Calculated properties

AsS2 (P21, no. 4), ruthenium dopant on a sulfur site (site 8 of 8), 1 out of 16 | PBEsol+SOC (remark: doubtful: the moment doesn't fit the electron count, so bands are partly filled on this k-mesh) | total spin moment per cell 1.836 μB | largest local magnetic moment (spin contribution) 0.643 μB | magnitude of the largest atomic orbital magnetic moment 0.043 μB
HfSnTe4 (P3m1), Al substituting for Sn, 1 in 4 | rev-vdW-DF2 | substitution energy -0.68 eV